First-principles data

DFT (LDA) gives MgSnS$_{2}$ in P4/nmm a calculated band gap E$_{g}$ of 0.51 eV. DFT (r2SCAN) gives a sheet of InGaSe2 (+1.5% biaxial strain in its plane) a calculated band gap E$_{g}$ of 1.61 eV. PET-OMat-S (machine-learned potential) predicts that Ru$_{2}$IrNi in P-6m2 has an atomic volume of 13.4 Å³/atom. GLLB-SC predicts that GeSiN2O in Cm has a calculated E$_{g}$ (direct) of 5.590 eV. DFT-PBEsol gives CuCrHfSe$_{4}$ in P2/m (-2% uniaxial strain along [001]) a calculated band gap E$_{g}$ of 0.00 eV. SevenNet-l3i5 (machine-learned potential) predicts that GaBi3Al4O12 in R3 has a bulk modulus B of 145 GPa. Measurements on SnO2 (P42/mnm) find a band gap of 3.5 eV (n-type electrode). revPBE predicts that rutile stannic oxide in P4$_{2}$/mnm has a calculated band gap E$_{g}$ of 1.06 eV. WC predicts that MgHgS2 in P-4m2 has an atomic volume of 24.4 Å³/atom.